Computed values

Q: What does CCSD(T)//ωB97X-D3(BJ) give for the gas-phase dissociative ionization e⁻ + InCl2(OEt) → InCl(OEt) + Cl⁺ + 2 e⁻ (remark: not checked against measurements)?
A: The thermochemical reaction threshold ΔE(0 K) is 16.64 eV.

Task: estimate the ωB97M-V//ωB97X-D3(BJ) result for VI⁻ formation by electron attachment to gas-phase VI₂ with loss of a neutral iodine atom (remark: not checked against measurements; a ground state's spin is unsure).
Answer: thermochemical reaction threshold ΔE(0 K) 1.89 eV

Task: estimate the B2GP-PLYP-D3(BJ)//ωB97X-D3(BJ) result for the ionizing collision of an electron with a free HCOCl molecule producing HCO + Cl⁺ + 2e (remark: not checked against measurements).
Answer: thermochemical reaction threshold ΔE(0 K) 16.31 eV

Q: What does ωB97M-V//ωB97X-D3(BJ) give for the ionizing collision of an electron with a free WClBr₄ molecule producing WBr₄ + Cl⁺ + 2e (remark: not checked against measurements)?
A: The thermochemical reaction threshold ΔE(0 K) is 15.53 eV.

Task: estimate the PBE0-D3(BJ)//ωB97X-D3(BJ) result for the gas-phase dissociative ionization e⁻ + Ge(OH)(dmamp) → Ge(dmamp) + OH⁺ + 2 e⁻ (dmamp: 1-dimethylamino-2-methyl-2-propoxo) (remark: not checked against measurements).
Answer: thermochemical reaction threshold ΔE(0 K) 17.22 eV

Task: estimate the B2GP-PLYP-D3(BJ)//ωB97X-D3(BJ) result for the gas-phase dissociative electron attachment e⁻ + AlMe2(OSiH3) → AlMe(OSiH3) + CH3⁻ (remark: not checked against measurements).
Answer: thermochemical reaction threshold ΔE(0 K) 3.49 eV

Task: estimate the r2SCAN-D4//ωB97X-D3(BJ) result for the gas-phase dissociative ionization e⁻ + WOCl4(SMe2) → WOCl3(SMe2) + Cl⁺ + 2 e⁻ (remark: not checked against measurements).
Answer: thermochemical reaction threshold ΔE(0 K) 15.63 eV

Q: What does CCSD(T)//ωB97X-D3(BJ) give for dissociative electron attachment to gas-phase HNO₃ forming OH⁻ and NO₂ (parent molecule: nitric acid) (remark: not checked against measurements)?
A: The thermochemical reaction threshold ΔE(0 K) is 0.25 eV.

Q: What does r2SCAN-D4//ωB97X-D3(BJ) give for the gas-phase dissociative electron attachment e⁻ + Ga(MeCp)Me2 → Ga(MeCp)Me⁻ (rearranged) + CH3 (remark: not checked against measurements)?
A: The thermochemical reaction threshold ΔE(0 K) is 1.42 eV.

Q: What does ωB97M-V//ωB97X-D3(BJ) give for dissociative ionization of gas-phase AlBrI by electron impact to give AlBr⁺ + I + 2e⁻ (remark: not checked against measurements)?
A: The thermochemical reaction threshold ΔE(0 K) is 10.46 eV.

Task: estimate the B2GP-PLYP-D3(BJ)//ωB97X-D3(BJ) result for the gas-phase dissociative electron attachment e⁻ + SbH2Et → SbH2 + C2H5⁻ (remark: not checked against measurements).
Answer: thermochemical reaction threshold ΔE(0 K) 2.55 eV

Q: What does B2GP-PLYP-D3(BJ)//ωB97X-D3(BJ) give for the ionizing collision of an electron with a free InH₂(NH₃) molecule producing InH(NH₃) + H⁺ + 2e (remark: not checked against measurements)?
A: The thermochemical reaction threshold ΔE(0 K) is 15.09 eV.

Q: What does ωB97M-V//ωB97X-D3(BJ) give for the gas-phase dissociative ionization e⁻ + SnMe3(NMe2) → SnMe3 + NMe2⁺ + 2 e⁻ (remark: not checked against measurements; a ground state's spin is unsure; the ion is taken intact, though it has a lower isomer)?
A: The thermochemical reaction threshold ΔE(0 K) is 11.53 eV.

Q: What does ωB97M-V//ωB97X-D3(BJ) give for the gas-phase ion-pair formation e⁻ + Ge(OEt)4 → Ge(OEt)3⁻ + OEt⁺ (rearranged) + e⁻ (remark: not checked against measurements)?
A: The thermochemical reaction threshold ΔE(0 K) is 7.46 eV.

Task: estimate the ωB97M-V//ωB97X-D3(BJ) result for the gas-phase dissociative ionization e⁻ + MoCp2Me → MoCp2⁺ + CH3 + 2 e⁻ (remark: not checked against measurements).
Answer: thermochemical reaction threshold ΔE(0 K) 7.66 eV

Q: What does B2GP-PLYP-D3(BJ)//ωB97X-D3(BJ) give for the gas-phase dissociative electron attachment e⁻ + Si(OEt) → Si⁻ + OEt (remark: not checked against measurements; a structure keeps a stray imaginary mode)?
A: The thermochemical reaction threshold ΔE(0 K) is 3.30 eV.

Task: estimate the PBE0-D3(BJ)//ωB97X-D3(BJ) result for the gas-phase dissociative ionization e⁻ + SbO2(OH) → SbO2⁺ + OH + 2 e⁻ (remark: not checked against measurements; a ground state's spin is unsure).
Answer: thermochemical reaction threshold ΔE(0 K) 12.65 eV

Task: estimate the ωB97M-V//ωB97X-D3(BJ) result for the gas-phase ion-pair formation e⁻ + PH(OMe) → PH⁻ + OCH3⁺ (rearranged) + e⁻ (remark: not checked against measurements).
Answer: thermochemical reaction threshold ΔE(0 K) 9.52 eV

Task: estimate the B2GP-PLYP-D3(BJ)//ωB97X-D3(BJ) result for the gas-phase dissociative electron attachment e⁻ + FeCpH(CO)2 → FeH(CO)2 + Cp⁻ (remark: not checked against measurements; the double hybrid and the other functionals disagree; a ground state's spin is unsure; spin-contaminated).
Answer: thermochemical reaction threshold ΔE(0 K) 3.61 eV

Q: What does B2GP-PLYP-D3(BJ)//ωB97X-D3(BJ) give for the gas-phase dissociative ionization e⁻ + AlH2(tBu) → AlH(tBu) + H⁺ + 2 e⁻ (remark: not checked against measurements)?
A: The thermochemical reaction threshold ΔE(0 K) is 17.05 eV.

Q: What does r2SCAN-D4//ωB97X-D3(BJ) give for the gas-phase dissociative electron attachment e⁻ + AsOCl → AsCl⁻ + O (remark: not checked against measurements)?
A: The thermochemical reaction threshold ΔE(0 K) is 3.98 eV.

Q: What does CCSD(T)//ωB97X-D3(BJ) give for the electron-attachment-induced cleavage of vapor-phase SiF(OH)₃ into neutral Si(OH)₃ and the atomic fluorine anion (remark: not checked against measurements)?
A: The thermochemical reaction threshold ΔE(0 K) is 3.76 eV.

Q: What does B2GP-PLYP-D3(BJ)//ωB97X-D3(BJ) give for the reaction CHF=CF(g) + e⁻ → C₂HF⁺(g) + F⁻(g) + e⁻ (parent molecule: 1,2-difluorovinyl radical) (remark: not checked against measurements)?
A: The thermochemical reaction threshold ΔE(0 K) is 10.01 eV.

Task: estimate the r2SCAN-D4//ωB97X-D3(BJ) result for the gas-phase ion-pair formation e⁻ + SnMe2Br2 → SnMeBr2⁻ + CH3⁺ + e⁻ (remark: not checked against measurements).
Answer: thermochemical reaction threshold ΔE(0 K) 9.64 eV

Q: What does r2SCAN-D4//ωB97X-D3(BJ) give for the F⁻ + RuF₄⁺ ion-pair channel of gas-phase RuF₅ under electron impact (remark: not checked against measurements; a ground state's spin is unsure)?
A: The thermochemical reaction threshold ΔE(0 K) is 11.15 eV.

Q: What does r2SCAN-D4//ωB97X-D3(BJ) give for the Br⁻ + SBr⁺ ion-pair channel of gas-phase SBr₂ under electron impact (remark: not checked against measurements)?
A: The thermochemical reaction threshold ΔE(0 K) is 8.00 eV.

Q: What does B2GP-PLYP-D3(BJ)//ωB97X-D3(BJ) give for the gas-phase dissociative ionization e⁻ + CBr2I2 → CBr2I⁺ + I + 2 e⁻ (remark: this method's mean absolute error is over its lab check's limit)?
A: The thermochemical reaction threshold ΔE(0 K) is 9.27 eV.

Task: estimate the r2SCAN-D4//ωB97X-D3(BJ) result for the gas-phase ion-pair formation e⁻ + Zr(NH2)(NMe2)2 → Zr(NMe2)2⁺ + NH2⁻ + e⁻ (remark: not checked against measurements).
Answer: thermochemical reaction threshold ΔE(0 K) 9.20 eV

Q: What does ωB97M-V//ωB97X-D3(BJ) give for the gas-phase ion-pair formation e⁻ + SnMe3(SMe) → SnMe3⁺ + SMe⁻ + e⁻ (remark: not checked against measurements)?
A: The thermochemical reaction threshold ΔE(0 K) is 7.59 eV.

Q: What does CCSD(T)//ωB97X-D3(BJ) give for CoO⁻ formation by electron attachment to gas-phase CoO₂ with loss of a neutral oxygen atom (remark: not checked against measurements; a ground state's spin is unsure)?
A: The thermochemical reaction threshold ΔE(0 K) is 1.72 eV.

Q: What does r2SCAN-D4//ωB97X-D3(BJ) give for the gas-phase electron-impact dissociative ionization e + Mo(CO)₂(PH₃) → Mo(CO)(PH₃)⁺ + CO + 2e (remark: not checked against measurements)?
A: The thermochemical reaction threshold ΔE(0 K) is 8.86 eV.

Task: estimate the PBE0-D3(BJ)//ωB97X-D3(BJ) result for the gas-phase dissociative electron attachment e⁻ + TiCl3(OCH2CF3) → TiCl2(OCH2CF3) + Cl⁻ (remark: not checked against measurements).
Answer: thermochemical reaction threshold ΔE(0 K) 0.37 eV